MgHgPb2P4 [I-4] / PBEsol / volume: 26.4 Å³/atom
half-Heusler NbIrGe / mBJ / calculated smallest direct gap: 1.269 eV
Ti$_{2}$Ir$_{2}$NiCuAl$_{2}$ [P$\bar{4}$m2] / PBEsol / lowest optical phonon at the zone centre (negative if imaginary): 89.25 cm⁻¹ / resistivity from phonons at 300 K (in the basal plane): 63.40 μΩ cm / resistivity from phonons at 300 K (along c): 75.71 μΩ cm / electron-phonon coupling constant λ: 0.694 / electrons' mean free path at 300 K: 1.798 nm
As2SSe2 [R-3m], -2.25% biaxial strain in the (0001) plane / rev-vdW-DF2 / energy relative to the unstrained cell: 9.424 meV/atom / mean in-plane stress, positive in tension: -3.047 GPa
NiTaO4 [I-4m2] / vdW-DF-cx / formation energy: -2.12 eV/atom
MgZn$_{5}$S$_{2}$Se$_{4}$ [Cm], -0.5% uniaxial strain parallel to [001] / PBEsol / static dielectric constant: 9.2
Si$_{2}$GeC [Cm] / AM05 / energy of mixing from SiC and SiGe in the P63mc structure: 247.0 meV/atom
Fe$_{2}$Si (diiron silicide) [P$\bar{3}$m1], +0.75% shear, axes [0001] and [11$\bar{2}$0] / HSE12s / density of states within about 0.2 eV of the Fermi level: 0.304 states/eV per atom / spin polarisation near the Fermi level: -21.35 % / largest spin moment on one atom: 3.295 μB / energy relative to the unstrained cell: -26.15 meV/atom / shear stress: 0.071 GPa
KNaSn2Cl6 [R3] / rSCAN (remark: doubtful: it includes the strain energy of another functional's geometry) / formation energy: -1.53 eV/atom
InBSb$_{2}$ [C222] / PBEsol / density of states within about 0.2 eV of the Fermi level: 0.453 states/eV per atom / mean Fermi velocity: 8.178 10⁵ m/s
ZrReS4 [Cm] / rVV10 / volume: 20.1 Å³/atom
TaPdGe [P$\bar{6}$m2] / HSE06 / calculated band gap: 0.00 eV